DFT results

| compound | system | theory | remark | result |
|---|---|---|---|---|
| the aqueous cleavage of the Hf-O bond of HfF3-OSi(OH)3 (a cluster model of a silicate of Hf) by acid hydrolysis with H3O⁺ | 3 further explicit waters, etchant at 1 mol/L, hydrolysis | PBE0-D3(BJ)/SMD//B3LYP-D4 | this method missed its lab check; includes the metal's uptake of water; the metal may hold too few waters; forms with a further bridge, which can be much lower, were left out | free energy of the pre-reaction complex with respect to the isolated reactants at 25 °C -44.3 kJ mol⁻¹; activation free energy ΔG‡ for breaking the Hf-O bond at 25 °C (referenced to infinitely separated reactants) -8.1 kJ mol⁻¹; Gibbs energy ΔG of the post-reactive complex relative to the reactants at infinite separation (25 °C) -48.0 kJ mol⁻¹ |
| H₃PO₄ attack on a Ga(OH)₂(H₂O)-NH₂ cluster representing GaN with Ga–N bond rupture in aqueous medium | 3 further explicit waters, etchant at 1 mol/L, a path on which the metal first binds the new group | LC-ωPBE-D3(BJ)/SMD//B3LYP-D4 | this method missed its lab check; includes the metal's uptake of water; the metal may hold too few waters | free energy of the pre-reaction complex with respect to the isolated reactants at 25 °C 0.3 kJ mol⁻¹; free energy of TS1 with respect to the isolated reactants at 25 °C (Ga–O formation with 2 H transfers) 20.6 kJ mol⁻¹; ΔG of the intermediate vs. separated reactants (bond intact, new ligand other than H2O on the metal, 25 °C) -24.8 kJ mol⁻¹; ΔG(isolated reactants → transition state 2) for cleavage of the Ga–N bond at 25 °C 32.0 kJ mol⁻¹; Gibbs energy ΔG of the post-reactive complex relative to the reactants at infinite separation (25 °C) -26.6 kJ mol⁻¹ |
| acid hydrolysis of the Si–N bond in the silicon nitride cluster model Si(NH₂)(OH)₂-NHSiH₃ by H₃O⁺ in aqueous solution | 3 further explicit waters, etchant at 1 mol/L, associative path | ωB97M-V/SMD//B3LYP-D4 | this method missed its lab check | free energy of the pre-reaction complex with respect to the isolated reactants at 25 °C -11.3 kJ mol⁻¹; Gibbs free energy of the first transition state (Si-O bond formation) relative to the separated reactants at 25 °C 4.7 kJ mol⁻¹; ΔG for forming the first intermediate, an adduct, from the separate reactants at 25 °C -7.2 kJ mol⁻¹; ΔG of the second intermediate vs. separated reactants (adduct, 25 °C) 7.3 kJ mol⁻¹; ΔG(TS3, H transfer) vs. separated reactants at 25 °C 7.8 kJ mol⁻¹; ΔG(separated reactants → adduct IM3) at 25 °C -40.0 kJ mol⁻¹ |
| aqueous cleavage of the Si-O bond of Si(OH)2-O in the ring Si(OH)2O(Si(OH)2O) (a cluster model of strained SiO2) by water (helped by H3PO4) | 3 further explicit waters, etchant at 1 mol/L, associative path | ωB97M-V/SMD//B3LYP-D4 | this method missed its lab check | free energy of the pre-reaction complex with respect to the isolated reactants at 25 °C 25.3 kJ mol⁻¹; Gibbs free energy of the first transition state (Si-O bond formation) relative to the separated reactants at 25 °C 32.9 kJ mol⁻¹; ΔG for forming the first intermediate, an adduct, from the separate reactants at 25 °C 9.7 kJ mol⁻¹; ΔG of the second intermediate vs. separated reactants (adduct, 25 °C) 27.6 kJ mol⁻¹; Gibbs energy ΔG of the post-reactive complex relative to the reactants at infinite separation (25 °C) -72.5 kJ mol⁻¹ |
| the aqueous oxidation of the Ge-H bond of GeH(GeH3)2-H (a cluster model of germanium) by peracetic acid with HF | 3 further explicit waters, etchant at 1 mol/L, its parts already together, one-step oxidation | r2SCAN-D4/SMD//B3LYP-D4 | this method missed its lab check | free energy of the pre-reaction complex with respect to the isolated reactants at 25 °C 24.0 kJ mol⁻¹; G(TS) − G(separated reactants) at 25 °C for forming Ge-O and H-O while breaking Ge-H and O-O 62.9 kJ mol⁻¹; Gibbs energy ΔG of the post-reactive complex relative to the reactants at infinite separation (25 °C) -336.1 kJ mol⁻¹ |
| rupture of the Si–N linkage of Si(OH)₃–N(SiH₃)₂ (a molecular model of silicon nitride) on reaction with the F⁻ ion in water | 3 further explicit waters, etchant at 1 mol/L, associative path | ωB97M-V/C-PCM//B3LYP-D4 | this method missed its lab check | free energy of the pre-reaction complex with respect to the isolated reactants at 25 °C 2.6 kJ mol⁻¹; Gibbs free energy of the first transition state (Si-F bond formation) relative to the separated reactants at 25 °C 38.1 kJ mol⁻¹; ΔG for forming the first intermediate, an adduct, from the separate reactants at 25 °C 20.5 kJ mol⁻¹; relative Gibbs energy of TS2 (hydrogen transfer, 25 °C, separated reactants as zero) 73.2 kJ mol⁻¹; ΔG of the second intermediate vs. separated reactants (adduct, 25 °C) 73.8 kJ mol⁻¹; Gibbs energy ΔG of the post-reactive complex relative to the reactants at infinite separation (25 °C) 2.5 kJ mol⁻¹ |
| aqueous cleavage of the Si-F bond of Si(OSiH3)3-F (a cluster model of fluorinated SiO2) by water | 3 further explicit waters, in pure water, associative path | LC-ωPBE-D3(BJ)/SMD//B3LYP-D4 | this method missed its lab check | free energy of the pre-reaction complex with respect to the isolated reactants at 25 °C 22.2 kJ mol⁻¹; Gibbs free energy of the first transition state (Si-O bond formation) relative to the separated reactants at 25 °C 48.0 kJ mol⁻¹; ΔG for forming the first intermediate, an adduct, from the separate reactants at 25 °C 43.0 kJ mol⁻¹; ΔG‡ of TS2 (3 H transfers) measured from the separated reactants at 25 °C 56.3 kJ mol⁻¹; ΔG of the second intermediate vs. separated reactants (adduct, 25 °C) 47.7 kJ mol⁻¹; ΔG(separated reactants → adduct IM3) at 25 °C 60.0 kJ mol⁻¹ |
| aqueous-phase oxidation of SiHF₂-H at the Si-H bond by the HO₂⁻ anion | 3 further explicit waters, etchant at 1 mol/L, multistep oxidation | ωB97M-V/C-PCM//B3LYP-D4 | this method missed its lab check | free energy of the pre-reaction complex with respect to the isolated reactants at 25 °C 24.4 kJ mol⁻¹; ΔG for forming the first intermediate, an adduct, from the separate reactants at 25 °C -63.3 kJ mol⁻¹; ΔG of the second intermediate vs. separated reactants (adduct, 25 °C) 8.0 kJ mol⁻¹; Gibbs energy of the third transition state relative to the separated reactants (Si-O forms and Si-O breaks, 25 °C) 24.5 kJ/mol; ΔG(separated reactants → adduct IM3) at 25 °C 0.2 kJ mol⁻¹; G(TS4) − G(separated reactants) at 25 °C (TS4 involving 4 H transfers) 14.3 kJ mol⁻¹ |
| oxidation of the Si-Sn bond in the SiGeSn cluster model SiF₃-SnH₃ by aqueous peracetic acid | 3 further explicit waters, etchant at 1 mol/L, multistep oxidation | ωB97M-V/SMD//B3LYP-D4 | this method missed its lab check | free energy of the pre-reaction complex with respect to the isolated reactants at 25 °C 27.2 kJ mol⁻¹; free energy of TS1 with respect to the isolated reactants at 25 °C (Si–O formation with 2 H transfers) 36.7 kJ mol⁻¹; ΔG(INT) vs. separated reactants (adduct, 25 °C) 24.8 kJ mol⁻¹; Gibbs energy of the second transition state relative to the separated reactants (Sn-O forms, Si-Sn breaks, O-O breaks and 2 H transfers, 25 °C) 41.0 kJ/mol; Gibbs energy ΔG of the post-reactive complex relative to the reactants at infinite separation (25 °C) -469.1 kJ mol⁻¹ |
| aqueous acid attack by H₃O⁺ on cluster-modeled AlAs (AlCl₂(H₂O)-AsH₂) with hydrolytic Al-As bond rupture | 3 further explicit waters, etchant at 1 mol/L, hydrolysis | ωB97M-V/C-PCM//B3LYP-D4 | this method missed its lab check; includes the metal's uptake of water; the metal may hold too few waters | free energy of the pre-reaction complex with respect to the isolated reactants at 25 °C 34.0 kJ mol⁻¹; Gibbs free energy change from the isolated reactants to the first transition state, which involves hydrogen transfer, at 25 °C 49.8 kJ mol⁻¹; ΔG(separated reactants → intermediate) at 25 °C (bond intact, no new groups on the metal other than aqua ligands) -63.7 kJ mol⁻¹; Gibbs energy ΔG of the post-reactive complex relative to the reactants at infinite separation (25 °C) -71.1 kJ mol⁻¹ |
| the aqueous cleavage of the Si-F bond of SiH2(SiH3)-F (a cluster model of silicon after a halogen's etch) by acid hydrolysis with H3O⁺ | 3 further explicit waters, etchant at 1 mol/L, associative path | LC-ωPBE-D3(BJ)/SMD//B3LYP-D4 | this method missed its lab check; probably too high, as the hydronium must stay beside the bond | free energy of the pre-reaction complex with respect to the isolated reactants at 25 °C 35.2 kJ mol⁻¹; ΔG(INT) vs. separated reactants (adduct, 25 °C) 49.1 kJ mol⁻¹; ΔG_TS2 (Si-F breaking + H transfer, T = 25 °C, relative to the free reactants) 69.0 kJ mol⁻¹; Gibbs energy ΔG of the post-reactive complex relative to the reactants at infinite separation (25 °C) 62.8 kJ mol⁻¹ |
| Si–O bond cleavage in the silicon oxynitride cluster model Si(NH₂)₃-OSiH₃ by OH⁻ in aqueous solution | 3 further explicit waters, etchant at 1 mol/L, associative path | PBE0-D3(BJ)/SMD//B3LYP-D4 | this method missed its lab check | free energy of the pre-reaction complex with respect to the isolated reactants at 25 °C 30.1 kJ mol⁻¹; Gibbs energy of activation for TS1 measured from the separated reactants (Si-O formation and H transfer, 25 °C) 66.9 kJ mol⁻¹; ΔG(INT) vs. separated reactants (adduct, 25 °C) 22.5 kJ mol⁻¹; ΔG(isolated reactants → transition state 2) for cleavage of the Si–O bond at 25 °C 46.6 kJ mol⁻¹; Gibbs energy ΔG of the post-reactive complex relative to the reactants at infinite separation (25 °C) -9.9 kJ mol⁻¹ |
| wet-etch step in which aqueous HF₂⁻ cleaves Si(OH)₃-H at the Si-H bond | 3 further explicit waters, etchant at 1 mol/L, associative path | LC-ωPBE-D3(BJ)/SMD//B3LYP-D4 | this method missed its lab check | free energy of the pre-reaction complex with respect to the isolated reactants at 25 °C 9.8 kJ mol⁻¹; Gibbs energy of activation for TS1 measured from the separated reactants (Si-F formation and H transfer, 25 °C) 49.2 kJ mol⁻¹; ΔG(INT) vs. separated reactants (adduct, 25 °C) 29.5 kJ mol⁻¹; Gibbs free energy of TS2 (Si–H bond cleavage with H transfer) relative to the separated reactants at 25 °C 63.9 kJ mol⁻¹; Gibbs energy ΔG of the post-reactive complex relative to the reactants at infinite separation (25 °C) -80.0 kJ mol⁻¹ |
| wet-etch step in which aqueous OH⁻ breaks the Sn-O bond of the SnO₂ cluster model Sn(OH)₃-OSn(OH)₃ | 3 further explicit waters, etchant at 1 mol/L, hydrolysis | ωB97M-V/SMD//B3LYP-D4 | this method missed its lab check; includes the metal's uptake of water; the metal may hold too few waters; forms with a further bridge, which can be much lower, were left out | free energy of the pre-reaction complex with respect to the isolated reactants at 25 °C -133.4 kJ mol⁻¹; activation free energy ΔG‡ for breaking the Sn-O bond at 25 °C (referenced to infinitely separated reactants) -89.5 kJ mol⁻¹; Gibbs energy ΔG of the post-reactive complex relative to the reactants at infinite separation (25 °C) -95.4 kJ mol⁻¹ |
| reaction of F⁻(aq) with the low-k SiOCH model cluster Si(OSiH₃)(CH₃)₂-OSiH₃ that breaks the Si–O bond | 3 further explicit waters, etchant at 1 mol/L, direct path with no adduct | ωB97M-V/SMD//B3LYP-D4 | this method missed its lab check | free energy of the pre-reaction complex with respect to the isolated reactants at 25 °C 39.1 kJ mol⁻¹; Gibbs energy at 25 °C of the activated complex (forming Si···F, breaking Si···O) minus that of the isolated reactants 113.6 kJ mol⁻¹; Gibbs energy ΔG of the post-reactive complex relative to the reactants at infinite separation (25 °C) 57.2 kJ mol⁻¹ |
| the aqueous cleavage of the Ge-O bond of GeCl(OH)2-OGeH3 (a cluster model of GeO2) by F⁻ | 3 further explicit waters, etchant at 1 mol/L, associative path | ωB97M-V/SMD//B3LYP-D4 | this method missed its lab check | free energy of the pre-reaction complex with respect to the isolated reactants at 25 °C 17.3 kJ mol⁻¹; Gibbs free energy of the first transition state (Ge-F bond formation) relative to the separated reactants at 25 °C 23.0 kJ mol⁻¹; ΔG for forming the first intermediate, an adduct, from the separate reactants at 25 °C -10.3 kJ mol⁻¹; free energy of the second transition state (formation of the Ge–O bond) relative to the isolated reactants at 25 °C 27.0 kJ mol⁻¹; ΔG of the second intermediate vs. separated reactants (adduct, 25 °C) 16.9 kJ mol⁻¹; relative free energy of TS3 (2 H transfers, 25 °C, isolated reactants = 0) 52.3 kJ mol⁻¹ |
| the aqueous cleavage of the B-O bond of [BF3-OH]⁻ by HF with H3O⁺ | 3 further explicit waters, etchant at 1 mol/L, its parts already together, direct path with no adduct | PBE0-D3(BJ)/SMD//B3LYP-D4 | this method missed its lab check | free energy of the pre-reaction complex with respect to the isolated reactants at 25 °C -1.0 kJ mol⁻¹; ΔG‡ relative to separated reactants (B-F forming, B-O breaking, H transfer, 25 °C) 88.3 kJ mol⁻¹; Gibbs energy ΔG of the post-reactive complex relative to the reactants at infinite separation (25 °C) -22.8 kJ mol⁻¹ |
| Si nitride Si-N scission by H₃PO₄ (Si(NHSiH₃)₃-NH₂ cluster, aqueous phase) | 3 further explicit waters, etchant at 1 mol/L, associative path | ωB97M-V/SMD//B3LYP-D4 | this method missed its lab check | free energy of the pre-reaction complex with respect to the isolated reactants at 25 °C -2.2 kJ mol⁻¹; Gibbs free energy of the first transition state (Si-O bond formation) relative to the separated reactants at 25 °C 18.3 kJ mol⁻¹; ΔG for forming the first intermediate, an adduct, from the separate reactants at 25 °C -21.1 kJ mol⁻¹; relative Gibbs energy of TS2 (hydrogen transfer, 25 °C, separated reactants as zero) -15.4 kJ mol⁻¹; ΔG of the second intermediate vs. separated reactants (adduct, 25 °C) -28.0 kJ mol⁻¹; free energy of the third transition state (Si-N bond breaking) with respect to the isolated reactants at 25 °C -4.1 kJ mol⁻¹ |
| wet-etch step in which aqueous H₂PO₄⁻ breaks the Si-O bond of the SiO₂ cluster model Si(OSiH₃)(OH)₂-OSiH₃ | 3 further explicit waters, etchant at 1 mol/L, associative path | r2SCAN-D4/SMD//B3LYP-D4 | this method missed its lab check | free energy of the pre-reaction complex with respect to the isolated reactants at 25 °C 4.7 kJ mol⁻¹; Gibbs free energy of the first transition state (Si-O bond formation) relative to the separated reactants at 25 °C 42.4 kJ mol⁻¹; ΔG(INT) vs. separated reactants (adduct, 25 °C) 31.6 kJ mol⁻¹; ΔG_TS2 (Si-O breaking + H transfer, T = 25 °C, relative to the free reactants) 46.3 kJ mol⁻¹; Gibbs energy ΔG of the post-reactive complex relative to the reactants at infinite separation (25 °C) 4.6 kJ mol⁻¹ |
| H₃O⁺-promoted acid hydrolysis of the Si-Br bond of the halogen-etched Si model cluster SiH(SiH₃)₂-Br in water | 3 further explicit waters, etchant at 1 mol/L, associative path | ωB97M-V/C-PCM//B3LYP-D4 | this method missed its lab check; probably too high, as the hydronium must stay beside the bond | free energy of the pre-reaction complex with respect to the isolated reactants at 25 °C 45.3 kJ mol⁻¹; ΔG(INT) vs. separated reactants (adduct, 25 °C) 65.4 kJ mol⁻¹; ΔG_TS2 (Si-Br breaking + H transfer, T = 25 °C, relative to the free reactants) 70.2 kJ mol⁻¹; Gibbs energy ΔG of the post-reactive complex relative to the reactants at infinite separation (25 °C) 70.3 kJ mol⁻¹ |
| HF-assisted hydrolysis of the Si–Si bond in the silicon cluster model Si(SiH₃)F₂-SiH₃ in aqueous solution | 3 further explicit waters, etchant at 1 mol/L, associative path | ωB97M-V/SMD//B3LYP-D4 | this method missed its lab check | free energy of the pre-reaction complex with respect to the isolated reactants at 25 °C 29.4 kJ mol⁻¹; Gibbs energy of activation for TS1 measured from the separated reactants (Si-O formation and H transfer, 25 °C) 57.1 kJ mol⁻¹; ΔG for forming the first intermediate, an adduct, from the separate reactants at 25 °C 40.9 kJ mol⁻¹; Gibbs energy change from the separated reactants to transition state 2 (Si–Si bond scission) at 25 °C 95.5 kJ mol⁻¹; ΔG(separated reactants → Int2) at 25 °C, with the bond cleaved and a new substituent on the central atom 80.9 kJ mol⁻¹; relative free energy of TS3 (4 H transfers, 25 °C, isolated reactants = 0) 85.0 kJ mol⁻¹ |
| aqueous cleavage of the Ti-O bond of Ti(OH)3-OSi(OH)3 (a cluster model of a silicate of Ti) by water | 3 further explicit waters, in pure water, hydrolysis | ωB97M-V/C-PCM//B3LYP-D4 | this method missed its lab check; includes the metal's uptake of water; the metal may hold too few waters; forms with a further bridge, which can be much lower, were left out | free energy of the pre-reaction complex with respect to the isolated reactants at 25 °C -4.3 kJ mol⁻¹; activation free energy ΔG‡ for breaking the Ti-O bond at 25 °C (referenced to infinitely separated reactants) 29.3 kJ mol⁻¹; Gibbs energy ΔG of the post-reactive complex relative to the reactants at infinite separation (25 °C) 21.7 kJ mol⁻¹ |
| Si-Si bond cleavage in Si(OH)₃-SiH₂OH (a cluster model of silicon) by F⁻ in aqueous solution | 3 further explicit waters, etchant at 1 mol/L, associative path | r2SCAN-D4/SMD//B3LYP-D4 | this method missed its lab check | free energy of the pre-reaction complex with respect to the isolated reactants at 25 °C -3.9 kJ mol⁻¹; Gibbs free energy of the first transition state (Si-F bond formation) relative to the separated reactants at 25 °C 28.3 kJ mol⁻¹; ΔG for forming the first intermediate, an adduct, from the separate reactants at 25 °C 17.1 kJ mol⁻¹; Gibbs energy change from the separated reactants to transition state 2 (Si–Si bond scission) at 25 °C 56.2 kJ mol⁻¹; ΔG(separated reactants → Int2) at 25 °C, with the bond cleaved and a new substituent on the central atom 25.3 kJ mol⁻¹; ΔG(TS3, H transfer) vs. separated reactants at 25 °C 20.1 kJ mol⁻¹ |
| aqueous Si-O bond scission in Si(CH₃)(OH)₂-OSiH₃ (low-k OSG cluster model) by 2 HF | 3 further explicit waters, etchant at 1 mol/L, its parts already together, associative path | r2SCAN-D4/SMD//B3LYP-D4 | this method missed its lab check | free energy of the pre-reaction complex with respect to the isolated reactants at 25 °C 17.8 kJ mol⁻¹; Gibbs free energy of the first transition state (Si-F bond formation) relative to the separated reactants at 25 °C 66.6 kJ mol⁻¹; ΔG for forming the first intermediate, an adduct, from the separate reactants at 25 °C 48.2 kJ mol⁻¹; ΔG‡ of TS2 (3 H transfers) measured from the separated reactants at 25 °C 49.5 kJ mol⁻¹; ΔG of the second intermediate vs. separated reactants (adduct, 25 °C) 45.0 kJ mol⁻¹; Gibbs energy ΔG of the post-reactive complex relative to the reactants at infinite separation (25 °C) 8.4 kJ mol⁻¹ |
| aqueous reaction Si(NHSiH₃)₃-NH₂ + HF + CH3COOH (Si–N cleavage, silicon nitride cluster model) | 3 further explicit waters, etchant at 1 mol/L, its parts already together, associative path | LC-ωPBE-D3(BJ)/SMD//B3LYP-D4 | this method missed its lab check | free energy of the pre-reaction complex with respect to the isolated reactants at 25 °C -18.3 kJ mol⁻¹; Gibbs free energy of the first transition state (Si-F bond formation) relative to the separated reactants at 25 °C 8.5 kJ mol⁻¹; ΔG(INT) vs. separated reactants (adduct, 25 °C) -45.4 kJ mol⁻¹; ΔG(isolated reactants → transition state 2) for cleavage of the Si–N bond at 25 °C -16.4 kJ mol⁻¹; Gibbs energy ΔG of the post-reactive complex relative to the reactants at infinite separation (25 °C) -67.2 kJ mol⁻¹ |
| Si–H oxidation reaction between Si(OH)₂F-H and CH3C(O)OOH in water | 3 further explicit waters, etchant at 1 mol/L, multistep oxidation | LC-ωPBE-D3(BJ)/SMD//B3LYP-D4 | this method missed its lab check | free energy of the pre-reaction complex with respect to the isolated reactants at 25 °C 15.7 kJ mol⁻¹; Gibbs energy of activation for TS1 measured from the separated reactants (Si-O formation and H transfer, 25 °C) 47.2 kJ mol⁻¹; ΔG(INT) vs. separated reactants (adduct, 25 °C) 43.0 kJ mol⁻¹; G_rel of TS2 (H–O formation, Si–H and O–O scission, 25 °C, zero at isolated reactants) 112.2 kJ mol⁻¹; Gibbs energy ΔG of the post-reactive complex relative to the reactants at infinite separation (25 °C) -436.8 kJ mol⁻¹ |
| the aqueous cleavage of the Ge-Si bond of GeH(SiH3)F-SiH3 (a cluster model of SiGe) by HF2⁻ | 3 further explicit waters, etchant at 1 mol/L, associative path | ωB97M-V/C-PCM//B3LYP-D4 | this method missed its lab check | free energy of the pre-reaction complex with respect to the isolated reactants at 25 °C 22.2 kJ mol⁻¹; Gibbs free energy of the first transition state (Ge-F bond formation) relative to the separated reactants at 25 °C 38.2 kJ mol⁻¹; ΔG for forming the first intermediate, an adduct, from the separate reactants at 25 °C 15.9 kJ mol⁻¹; ΔG(separated reactants → Int2) at 25 °C, with the bond cleaved and a new substituent on the central atom 136.5 kJ mol⁻¹; free energy of TS3 with respect to the isolated reactants at 25 °C for Ge–F bond formation with 2 hydrogen transfers 142.6 kJ mol⁻¹; Gibbs energy ΔG of the post-reactive complex relative to the reactants at infinite separation (25 °C) -15.9 kJ mol⁻¹ |
| scission of the B–O bond in the borosilicate glass model cluster BF₂-OSi(OH)₃ by aqueous OH⁻ | 3 further explicit waters, etchant at 1 mol/L, associative path | DLPNO-CCSD(T)/CBS//B3LYP-D4 plus ωB97M-V/SMD solvation | this method missed its lab check | free energy of the pre-reaction complex with respect to the isolated reactants at 25 °C -24.4 kJ mol⁻¹; ΔG(INT) vs. separated reactants (adduct, 25 °C) -111.4 kJ mol⁻¹; Gibbs energy ΔG of the post-reactive complex relative to the reactants at infinite separation (25 °C) -107.6 kJ mol⁻¹ |
| the aqueous cleavage of the Si-N bond of Si(OH)3-NHCH3 (a cluster model of SiCN) by F⁻ | 3 further explicit waters, etchant at 1 mol/L, associative path | LC-ωPBE-D3(BJ)/SMD//B3LYP-D4 | this method missed its lab check | free energy of the pre-reaction complex with respect to the isolated reactants at 25 °C 30.0 kJ mol⁻¹; Gibbs free energy of the first transition state (Si-F bond formation) relative to the separated reactants at 25 °C 47.6 kJ mol⁻¹; ΔG for forming the first intermediate, an adduct, from the separate reactants at 25 °C 45.0 kJ mol⁻¹; relative Gibbs energy of TS2 (hydrogen transfer, 25 °C, separated reactants as zero) 46.2 kJ mol⁻¹; ΔG of the second intermediate vs. separated reactants (adduct, 25 °C) 25.6 kJ mol⁻¹; ΔG(TS3, H transfer) vs. separated reactants at 25 °C 27.8 kJ mol⁻¹ |
| the aqueous cleavage of the Si-N bond of Si(OH)3-NHSiH3 (a cluster model of silicon nitride) by acid hydrolysis with H3O⁺ | 3 further explicit waters, etchant at 1 mol/L, associative path | LC-ωPBE-D3(BJ)/SMD//B3LYP-D4 | this method missed its lab check | free energy of the pre-reaction complex with respect to the isolated reactants at 25 °C 27.8 kJ mol⁻¹; Gibbs free energy of the first transition state (Si-O bond formation) relative to the separated reactants at 25 °C 42.6 kJ mol⁻¹; ΔG for forming the first intermediate, an adduct, from the separate reactants at 25 °C 25.2 kJ mol⁻¹; ΔG of the second intermediate vs. separated reactants (adduct, 25 °C) 38.8 kJ mol⁻¹; free energy of the third transition state (Si-N bond breaking) with respect to the isolated reactants at 25 °C 47.5 kJ mol⁻¹; Gibbs energy ΔG of the post-reactive complex relative to the reactants at infinite separation (25 °C) -23.3 kJ mol⁻¹ |
| the aqueous cleavage of the Si-O bond of Si(OSiH3)F2-OSiH3 (a cluster model of SiO2) by NH2OH (by its O) | 3 further explicit waters, etchant at 1 mol/L, associative path | LC-ωPBE-D3(BJ)/SMD//B3LYP-D4 | this method missed its lab check | free energy of the pre-reaction complex with respect to the isolated reactants at 25 °C 29.2 kJ mol⁻¹; Gibbs free energy of the first transition state (Si-O bond formation) relative to the separated reactants at 25 °C 37.8 kJ mol⁻¹; ΔG for forming the first intermediate, an adduct, from the separate reactants at 25 °C 0.8 kJ mol⁻¹; free energy of the second transition state (formation of the Si–O bond) relative to the isolated reactants at 25 °C 23.9 kJ mol⁻¹; ΔG of the second intermediate vs. separated reactants (adduct, 25 °C) 16.7 kJ mol⁻¹; relative free energy of TS3 (3 H transfers, 25 °C, isolated reactants = 0) 44.1 kJ mol⁻¹ |
| Si-O bond scission in Si(CH₃)(OH)₂-OSiH₃ (low-k OSG cluster model) by aqueous HF in the presence of HCl | 3 further explicit waters, etchant at 1 mol/L, its parts already together, associative path | ωB97M-V/C-PCM//B3LYP-D4 | this method missed its lab check | free energy of the pre-reaction complex with respect to the isolated reactants at 25 °C 11.5 kJ mol⁻¹; free energy of TS1 with respect to the isolated reactants at 25 °C (Si–F formation with 2 H transfers) 59.8 kJ mol⁻¹; ΔG for forming the first intermediate, an adduct, from the separate reactants at 25 °C 25.1 kJ mol⁻¹; relative Gibbs energy of TS2 (hydrogen transfer, 25 °C, separated reactants as zero) 56.1 kJ mol⁻¹; ΔG of the second intermediate vs. separated reactants (adduct, 25 °C) 37.5 kJ mol⁻¹; Gibbs free energy of TS3 (Si-O bond cleavage and H transfer) relative to the separated reactants at 25 °C 50.5 kJ mol⁻¹ |